Q: What does rev-vdW-DF2 give for SnGe$_3$Se$_2$S$_2$ in Pm, No. 6?
A: The ΔE$_{mix}$ vs. Pm SnGe$_3$Se$_4$ and Pm SnGe$_3$S$_4$ is -1.286 meV per atom.